First-principles data

* Al4SnSiTe2 (space group I-4): HSE06 calculated band gap 1.6 eV